Simulation summary

Calculations on CaMgS2 in Cmcm with PBEsol yield a frequency of the lowest Γ-point optical mode (negative values denote imaginary frequencies) of 82.70 1/cm, a mean high-frequency relative permittivity of 4.971 and a directionally averaged long-wavelength refractive index of 2.230.
Calculations on Ru2Co in #15 with r2SCAN (remark: doubtful) yield a direction-averaged Drude plasma frequency of 5.584 eV.